Calculated properties

CrB-type VB (Cmcm) by DFT-r2SCAN → bulk modulus 288 GPa
hexagonal Na3Sb (P63/mmc) by r²SCAN+rVV10 → bulk modulus 22 GPa
Sr₂Pt₄GaSi₃ (P4̄m2) by DFT-r2SCAN → bulk modulus 125 GPa
Sr₅CrN₅ (C2/m) by DFT-r2SCAN → bulk modulus 49 GPa
Hf₉Mo₄As (P6₃/mmc) by DFT-r2SCAN → bulk modulus 145 GPa
RbCrP₂O₇ (P2₁/c) by r²SCAN+U → bulk modulus 67 GPa
Mo₃PtGaN (P2₁3) by DFT-r2SCAN → bulk modulus 275 GPa
Ti₃Pd₂Al₃ (Immm) by DFT-r2SCAN → bulk modulus 133 GPa
La₂Pd₂SiAs (P6̄m2) by DFT-r2SCAN → bulk modulus 98 GPa
Sr2RuN2 (I4/mmm) by DFT-r2SCAN → bulk modulus 73 GPa
Y₂Cu₂O₅ (C2/m) by DFT-r2SCAN → bulk modulus 145 GPa
YbTl (Pm-3m) by DFT-r2SCAN → bulk modulus 46 GPa
Fr₂TeO₂F₄ (C2/m) by DFT-r2SCAN → bulk modulus 22 GPa
In₂CrS₄ (Imma) by DFT-r2SCAN → bulk modulus 74 GPa
YbCd2 (P63/mmc) by DFT-r2SCAN → bulk modulus 52 GPa
PtGe₃P₂ (P1) by DFT-r2SCAN → bulk modulus 114 GPa
Zr₃Rh₂AuAl₃ (P6̄2m) by DFT-r2SCAN → bulk modulus 154 GPa
MgRh₄ (I4/m) by DFT-r2SCAN → bulk modulus 203 GPa
Pd₇GaGe₂ (I4/mmm) by DFT-r2SCAN → bulk modulus 163 GPa
Sc2RuCu2 (I4/mmm) by DFT-r2SCAN → bulk modulus 126 GPa
ScCo₂B₂ (I4/mmm) by DFT-r2SCAN → bulk modulus 185 GPa
Pb₂YSbO₆ (C2/c) by DFT-r2SCAN → bulk modulus 118 GPa
Sr₃YRhO₆ (R3̄c) by DFT-r2SCAN → bulk modulus 118 GPa
Y6Ag5Sn (Immm) by DFT-r2SCAN → bulk modulus 71 GPa